r2SCAN run on Hf5Si4 in P-31m finished: lattice constant a = 8.114 Å, lattice constant c = 5.553 Å
HSE06 run on lead metastannate (PbSnO3) in R-3c finished: lattice constant a = 5.765 Å, lattice constant c = 14.00 Å, density = 9.246 g/cm³, mean distance to the nearest neighbour = 2.157 Å, shortest distance between two atoms = 2.059 Å [lab value: PbSnO3 (phase not stated): density 8.1 g/cm³]